Simulation summary

Cr1 Mg1 O4 (space group C2/m) by r2SCAN → square root of the per-axis mean-square displacement (MSD) of Mg at 298 K 0.082 Å, square root of the per-axis mean-square displacement (MSD) of Cr at 298 K 0.076 Å, square root of the per-axis mean-square displacement (MSD) of O at 298 K 0.124 Å
Ba3Mn2O8 (space group R-3m) by PBEsol+U → ε_∞ 4.48, RI 2.12, birefringence Δn 0.007, reflectance R (hν < E_g) 0.128, α_el 25.3 Å³ per formula unit, highest LO frequency of the IR-active modes 876 cm-1